DFT results

crystal  system  functional  remark  electric quadrupole coupling constant C_Q of the O-17 nucleus [MHz]  quadrupolar asymmetry
amorphous InGaO_x (In/Ga = 1/1)  O atom (bonded to 3 In and 1 Ga; 2.69 Å from the defect) at an O vacancy holding two H (charge +2; as one H on metal and a hydroxyl; the missing O was bonded to 1 In and 2 Ga; nearest metals Ga at 1.6 Å, In at 2.1 Å, Ga at 2.7 Å, Ga at 3.0 Å and In at 3.2 Å)  DFT (r2SCAN)  such values missed their lab check; a learned potential made the glass; the sign means little, as η is near 1  2.43  0.90
amorphous InGaZnO4  O atom (bonded to 1 In, 1 Ga and 2 Zn; 3.02 Å from the defect) at an O vacancy holding one H (charge -1; as H on metal; the missing O was bonded to 1 In and 3 Ga; nearest metals Ga at 2.0 Å, Ga at 2.2 Å, Ga at 2.5 Å, In at 2.5 Å and In at 2.9 Å)  DFT (r2SCAN)  such values missed their lab check; a learned potential made the glass; metals trap two of the electrons, and in HSE06 such forms are almost never as stable as charge +1  3.01  0.61